crystal; case; method; result
the gas-phase protolysis Rh(OH)Cl2 + H2O → Rh(OH)2Cl + HCl; -; ωB97X-D3(BJ); "Rh-O distance (new bond in the first product) 1.82 Å; Rh-O Mayer bond order (new bond in the first product) 1.05; Hirshfeld charge on the Rh in the first product 0.56 e; H-Cl distance (new bond in the second product) 1.28 Å; H-Cl Mayer bond order (new bond in the second product) 0.99"
product complex of the gas-phase protolysis Rh(acac)(cod) + (CH3)3CNH2 → Rh((CH3)3CNH)(cod) + Hacac; "singlet; Hacac: acetylacetone (enol), acac: acetylacetonate, cod: 1,5-cyclooctadiene"; ωB97X-D3(BJ); "Rh-O distance (bond that the reaction breaks) 2.19 Å; Rh-O Mayer bond order (bond that the reaction breaks) 0.16; H-N distance (bond that the reaction breaks) 3.99 Å; H-N Mayer bond order (bond that the reaction breaks) 0.00; Rh-N distance (bond that the reaction forms) 2.00 Å; Rh-N Mayer bond order (bond that the reaction forms) 0.62"